ordered Ga0.4Al0.6As (#8), Zn substitutional on Ga (site 2 of 2), 1 of 6 replaced / rVV10 (remark: doubtful: it includes the strain energy of another functional's geometry) / substitution energy: 0.65 eV
cubic Laves phase SrPd2 (Fd-3m), neutral H interstitial, 24-atom cell / r2SCAN meta-GGA / density of states within about 0.4 eV of the Fermi level: 0.387 states/eV per atom
wurtzite BP (P63mc), As substituting for P, 1 in 18 / PBE+D3(BJ) / theoretical widest gap near the Fermi level: 1.088 eV / theoretical gap between filled and empty levels: 1.088 eV [measured: undoped BP (phase not stated): band gap 2.1 eV (approximate value)]
ordered W0.5Mo0.5SSe (#6) / SevenNet-l3i5+D3(BJ) (machine-learned potential) / bulk modulus: 56 GPa
ordered W0.5Mo0.5S2 (#187), Cr substitutional on Mo, 1 of 4 replaced / rev-vdW-DF2 (remark: doubtful) / substitution energy: 0.82 eV
PtNiGeSi (#4), (1 0 0) facet, 9.7 Å thick film / r2SCAN meta-GGA (remark: doubtful: it includes the strain energy of another functional's geometry) / surface energy: 0.70 J/m²
AgAlTe2 (P3m1), (11-20) surface, 6.6 Å film / DFT (PBEsol) / electron affinity: 4.66 eV
rhombohedral MoS2 / DFT-LDA / mean electron mass: 0.59 electron masses [measured: MoS2 (P63/mmc): electron mass 0.85 m_e (approximate, electron-doped surface layer, density of order 1e13 cm-2, ARPES)]
WNbS2Se2 (#156), neutral antisite Se on the S sublattice (next to 3 Nb), 24 atoms per supercell / optB86b-vdW / density of states within about 0.4 eV of the Fermi level: 0.380 states/eV per atom
C11b Hf2Cu / DFT (PBE) / density of states within about 0.2 eV of the Fermi level: 0.512 states/eV per atom / mean Fermi velocity: 3.874 10⁵ m/s
zinc-blende ZnTe, (1 1 0) facet, 6.6 Å thick film / DFT (PBE) / electron affinity: 3.56 eV [measured: ZnTe (zincblende, F-43m): electron affinity 3.53 eV]
ordered InP0.5Sb0.5 (#160), (11-20) facet, 4.4 Å thick film / DFT (PBEsol) / ionization potential: 5.00 eV
LiF (#225), (1 1 0) facet, 7.2 Å thick film / r2SCAN meta-GGA / electron affinity: 0.62 eV [measured: LiF (Fm-3m): electron affinity 1 eV (nanostructure, 15 nm nanocrystalline film on Si(001), not epitaxial, (e)]
InAl5 (#12) / revTPSS / density of states within about 0.4 eV of the Fermi level: 0.392 states/eV per atom
SrCaOsH6 (#216), (1 1 0) facet, 10.4 Å thick film / r2SCAN meta-GGA / distance between the film's outermost nuclei: 10.06 Å / shortest distance between two atoms: 1.717 Å
CdSe (Fm-3m), (110) surface, 9.9 Å film / r2SCAN meta-GGA / density of states within about 0.2 eV of the Fermi level: 0.132 states/eV per atom
Pb2FeTaO6 (Fm-3m) / r2SCAN meta-GGA (remark: not the ground state; doubtful: it includes the strain energy of another functional's geometry) / energy of formation: -2.04 eV per atom
Mg4SnPbO8 (#216), neutral Mg vacancy, 28-atom host supercell, chemical potentials taken from the elemental phases / DFT (PBE) / defect formation energy: 8.95 eV
Cs2PbCdBr6 (#123) / HSE06@PBE / theoretical band gap: 2.12 eV
ordered Na0.5Li0.5Cl (#123), (1 1 0) facet, 5.4 Å thick film / DFT (PBE) / ionization potential: 6.94 eV
rutile GeO2 (P42/mnm), (001) surface, 5.8 Å film / r2SCAN meta-GGA / mean distance to the nearest neighbour: 1.791 Å / distance between the film's outermost nuclei: 5.720 Å / shortest distance between two atoms: 1.791 Å
Sc2O3 (#160), (11-20) facet, 10.2 Å thick film / DFT (PBE) / electron affinity: 1.51 eV
CdGeAs2 (Amm2), In substituting for Ge (site 1 of 2), 25% In / r²SCAN+D3(BJ) (remark: doubtful: the average over energy may be far from the value at the Fermi level itself, and can even change the other way) / density of states within about 0.4 eV of the Fermi level: 0.227 states/eV per atom
RbC8 (#191), (10-10) facet, 8.6 Å thick film / DFT-LDA / surface energy: 3.17 J/m²
Al5GaN6 (#157), (10-10) facet, 14.1 Å thick film / HSE06 hybrid DFT / theoretical band gap: 4.23 eV
ordered InP0.5As0.5 (#156), (11-20) facet, 10.7 Å thick film / PBE+D3(BJ) / electron affinity: 4.17 eV
Bi2Te2Se (#166) / PBE+D3(BJ) / lattice constant a: 4.296 Å / lattice constant c: 29.76 Å / density: 7.875 g/cm³ / mean distance to the nearest neighbour: 3.058 Å / mean spacing of the layers: 9.921 Å [measured: a = 4.28, c = 29.86 Å, density 7.5 g/cm³ (kawazulite)]
alpha-MoSi2 (#139), (0 0 1) facet, 15.6 Å thick film / vdW-DF-cx / work function: 4.59 eV [measured: MoSi2 (I4/mmm): work function 4.5 eV (approximate mid-value of reported values)]
rock-salt InN (Fm-3m), (110) surface, 9.8 Å film / DFT (PBEsol) / mean distance to the nearest neighbour: 2.246 Å / distance between the film's outermost nuclei: 8.145 Å / shortest distance between two atoms: 2.191 Å
Hg3Mg3SeS5 (#157) / DFT (PBEsol) / energy of formation: -0.77 eV per atom
Mo2SeTe3 (P3m1), neutral Mo vacancy (site 1 of 4), 36-atom cell / rVV10 / mean outward shift of the defect site's first shell of neighbours: -0.079 Å / largest shift of a host atom: 0.102 Å
ordered Sc0.5Al0.5N (#156), (11-20) facet, 5.0 Å thick film / DFT (PBEsol) / mean distance to the nearest neighbour: 1.891 Å / distance between the film's outermost nuclei: 3.475 Å / shortest distance between two atoms: 1.816 Å